Computed values

HSE06 + one-dimensional multiphonon theory run on beta-Si3N4 (space group P63/m), Re on Si's site, net spin 0 μB at charge -1 and 1 μB at charge -2, in a metastable form at charge -1 (remark: one charge is never the lowest (negative U); from an extrapolated curve; other routes probably dominate; such values missed their lab check badly, and real capture can be far faster) finished: direct NMP hole capture cross section, 300 K, charge state -2 = 9.7e-21 cm², direct NMP hole capture cross section, 150 K, charge state -2 = 4.1e-21 cm², direct NMP hole capture cross section, 450 K, charge state -2 = 3.4e-20 cm², hole trapping coefficient at 300 K via direct multiphonon emission, trap charge state -2 prior to capture = 1.1e-13 cm³/s, local Arrhenius activation energy of the cross-section for capturing a hole at charge -2, near 300 K = 0.06 eV
ωB97M-V/SMD//B3LYP-D4 run on Si–Ge hydrolysis (cluster: SiH₂(OH)-GeH₃, model for: SiGe, reagent and solvent: water), extra explicit H2O: 3, medium: pure water, mechanism: associative (remark: this method missed its lab check) finished: relative electronic energy of the pre-reactive complex (separated reactants set to zero) = -30.7 kJ/mol, TS1 electronic energy relative to infinitely separated reactants (Si-O bond forming, 2 H transfers) = 45.0 kJ/mol, electronic energy of INT1 (adduct) relative to the isolated reactants = 39.7 kJ/mol, electronic energy of TS2 (Si-Ge bond cleavage) relative to the separated reactants = 42.5 kJ/mol, electronic energy of IM2 (bond cleaved, new group attached to the centre) with respect to the isolated reactants = 16.6 kJ/mol, ΔE(TS3) vs. separated reactants (2 H transfers) = 32.9 kJ/mol
harmonic transition-state theory on r²SCAN+rVV10//rev-vdW-DF2 run on surface reaction N(CH₃)₂(ads) → CH₃NCH₂(ads) + H(ads) on ScSi(010) with mixed Sc/Si termination (c < a < b) (remark: the same calculation in rev-vdW-DF2 missed its lab check on barriers; the program warned about an electronic state) finished: log₁₀(k_−1/s⁻¹), reverse step, per site with θ = 1 for each reacting adsorbate, T = 300 °C = 5.8
PBEsol run on clean GaN(0001)-2×2 with Ga adatoms, band of the wag of H bonded to two Ga (one mode per cell) at the reacting site after the step H2O(g) → OH* + H* (at an adatom and the nearest rest atom (bare Ga and bare Ga)), 1.0 nm² per periodic cell (remark: not checked against measurements; the product may have lower forms) finished: integrated IR absorption intensity per cell, polarised along the surface normal = 0.0 km/mol
RPBE//rev-vdW-DF2 run on dissociation of adsorbed ZnCl into adsorbed Zn and Cl on Ru(0001) finished: activation energy from the adsorbed reactant = 0.35 eV
optB86b-vdW on r²SCAN geometries run on nickel monoaluminide (space group Pm3̄m, no. 221), vacancy-mediated migration of Fe, occupying the Ni lattice site, associated with a missing Ni atom (remark: not checked against measurements) finished: binding energy of the solute–vacancy pair (positive values mean binding) = 0.03 eV
rev-vdW-DF2 run on adsorbed OH on Si-terminated IrSi(011), with lattice axes ordered b < a < c, slab cell with a surface area of 1.57 nm² (remark: not checked against measurements) finished: average formation energy per adsorbate at a coverage of 0.6 nm⁻², relative to gas-phase H₂O and H₂ = -1.25 eV, average formation energy per adsorbate at a coverage of 2.5 nm⁻², relative to gas-phase H₂O and H₂ = -1.28 eV, average formation energy per adsorbate at a coverage of 5.1 nm⁻², relative to gas-phase H₂O and H₂ = -1.31 eV, average formation energy per adsorbate at a coverage of 5.7 nm⁻², relative to gas-phase H₂O and H₂ = -1.17 eV
PBE0-D3(BJ)//ωB97X-D3(BJ) run on Fe(CO)₂ + Cl⁻ channel of DEA to gaseous FeCl(CO)₂ (remark: not checked against measurements; the double hybrid and the other functionals disagree; a ground state's spin is unsure) finished: thermochemical onset at 0 K = 0.71 eV
r2SCAN run on Ga-Zn-O in the amorphous phase (Ga:Zn at. ratio 1:1), O atom (bonded to 2 Ga and 1 Zn; 2.79 Å from the defect) at an O vacancy holding one H (charge -1; as H on metal; the missing O was bonded to 2 Ga and 2 Zn; nearest metals Ga at 1.3 Å, Zn at 1.8 Å, Zn at 2.1 Å, Zn at 3.2 Å and Zn at 3.4 Å) (remark: not checked against measurements; a learned potential made the glass; metals trap two of the electrons, and in HSE06 such forms are almost never as stable as charge +1; without the cell's charged background, about 0.2 eV higher per unit of positive charge; with the core hole its sign may differ) finished: initial-state O 1s binding energy relative to the average for oxygen in the defect-free film = -0.29 eV, initial-state O 1s core-level binding energy shift relative to the same atom in the defect-free structure = -0.08 eV
HSE06-D3(BJ)//r²SCAN+rVV10 run on β-ZrF₄(100) slab, reaction Zr(OCH3)* + 3 F* → Zr vacancy + ZrF3(OCH3)(g) at a top Zr atom (originally bonded to 6 F), 1.54 nm² slab cell (remark: not checked against measurements) finished: energy to desorb the etch product = 3.52 eV
PBE0-D3(BJ)//ωB97X-D3(BJ) run on gaseous GaH2Br, name: bromodihydridogallium finished: vertical ionization energy = 10.27 eV
r²SCAN+rVV10 + spin-orbit coupling run on Cl-on-Zr defect in suspended monolayer β-ZrNCl (remark: the same atoms are lower as another defect; an unsure charge correction; such values missed their lab check) finished: (+2/+1) defect level above the top of the valence band = -0.14 eV, (+2/+1) defect level below the bottom of the conduction band = 2.33 eV, (+2/+1) transition level referenced to vacuum = -7.09 eV
harmonic transition-state theory on optB88-vdW//rev-vdW-DF2 run on the reaction SiHOC(CH3)(CHC(CH3)(O))* → SiOC(CH3)(CHC(CH3)(O))* + H* on Ru/Si-terminated CsCl-type RuSi(110) (remark: the same calculation in rev-vdW-DF2 missed its lab check on barriers) finished: log10 of the forward rate coefficient in s⁻¹ at 200 °C = 4.7, log10 of the forward rate coefficient in s⁻¹ at 300 °C = 6.4, log10 of the forward rate coefficient in s⁻¹ at 400 °C = 7.6, log₁₀(k_−1/s⁻¹), reverse step, per site with θ = 1 for each reacting adsorbate, T = 300 °C = 7.5
harmonic transition-state theory on rev-vdW-DF2 run on the reaction NH* + O* → OH* + N* on Si-terminated PtSi(011) (axes b < a < c) (remark: this method missed its lab check on barriers; the surface itself rearranges; the barrier may be too low, as DFT didn't follow the whole path) finished: lg(kf/s⁻¹) at 200 °C, site-normalised, unit coverages = 2.1, lg(kf/s⁻¹) at 300 °C, site-normalised, unit coverages = 4.0, lg(kf/s⁻¹) at 400 °C, site-normalised, unit coverages = 5.4, log₁₀(k_−1/s⁻¹), reverse step, per site with θ = 1 for each reacting adsorbate, T = 300 °C = 5.2
r²SCAN + T-matrix and Boltzmann transport run on aluminum nitride, Mg at an interstitial site (Mgᵢ), defect charge +2, concentration 1e20 cm⁻³, carrier-phonon scattering not included (remark: this method missed its lab check on dopants that give free carriers; the defect's scattering is probably a little low) finished: ⟨τph-def⁻¹⟩ at 2 THz (IFC perturbation only) = 0.19 ns⁻¹, ⟨τph-def⁻¹⟩ at 3 THz (IFC perturbation only) = 1.1 ns⁻¹, ⟨τph-def⁻¹⟩ at 4 THz (IFC perturbation only) = 3.9 ns⁻¹, ⟨τph-def⁻¹⟩ at 6 THz (IFC perturbation only) = 110 ns⁻¹, ⟨τph-def⁻¹⟩ at 8 THz (IFC perturbation only) = 120 ns⁻¹, ⟨τph-def⁻¹⟩ at 12 THz (IFC perturbation only) = 190 ns⁻¹
rev-vdW-DF2//r²SCAN+rVV10 run on α-cristobalite SiO₂(101) with a surface F concentration of 4.9 × 10¹⁴ atoms/cm², etch step (*O)2SiF2 + H2O(g) → (*O)SiF2(OH) + *OH (H2O breaking the Si-O back bond; once the site has reacted with 1 HF), A_cell = 1.63 nm² (remark: not checked against measurements) finished: reactant adsorption energy (negative if bound) = -0.26 eV, relative energy of the product (separated reactants = 0) = -0.02 eV, net energy change from non-interacting reactants to product at the preferred site among those tested = -0.28 eV